Computed values

According to r2SCAN+rVV10, the reaction Ru(EtCp)2 → C14H17Ru* + H* (by C-H scission, on the surface's metal atoms; Ru(EtCp)2 = bis(ethylcyclopentadienyl)ruthenium) at a full inhibitor layer of acetic acid (bound by AcOH → C2H3O2* + ½ H2; 5.6 per nm²), less one molecule per cell, on clean (100)-oriented TiN surface (lateral cell area: 1.78 nm²) (remark: not checked against measurements; its electronic state is in doubt; other bonds change too) has an E(adsorbed products) − E(separated reactants) of 0.37 eV.